Simulation summary

Within r2SCAN on r2SCAN+rVV10 geometries, a surface O atom (bonded to 3 Hf, and to Al of the adsorbate; 1.3 Å below the adsorbate-free surface's top heavy atom) beside intact adsorbed AlMe2(OiPr) on hydroxylated monoclinic HfO<sub>2</sub>(-111) surface (2.3 terminal OH/nm², 2.3 bridging OH/nm²) (coverage 0.76 per nm²) is found to have a ground-state Bader charge of O of -1.43 e and a Bader charge on O in the core-hole state, including the charge of the hole of -0.87 e.